Computed values

r2SCAN run on O at the Σ5 (210)[001] symmetric tilt grain boundary in fcc Al, one solute atom per 0.89 nm² (remark: this method missed its lab check) finished: solute binding energy at the most stable site relative to an interstitial site in bulk Al, negative if bound = -0.23 eV